Simulation summary

Ba2Fe3CuGa10 in No. 8 by HSE06 hybrid DFT -> calculated band gap 0.00 eV
NaCrSe2 in No. 164, cobalt substitutional on chromium (Co_Cr), 1 in every 9 substituted by r2SCAN meta-GGA -> calculated max. energy gap near EF 0.964 eV, calculated E_LUMO − E_HOMO 0.964 eV
TaNb2Mn3 in No. 123, neutral hydrogen in an interstitial position (H_i), 24 atoms per supercell by HSE06 hybrid DFT -> average DOS within approximately ±0.4 eV of the Fermi level 0.225 states/eV per atom
La2MnReIn10 in No. 139 by r2SCAN meta-GGA -> average DOS within approximately ±0.4 eV of the Fermi level 0.516 states/eV per atom, electron spin polarization in an energy window around EF -24.62 %, maximum local spin moment 3.462 μ_B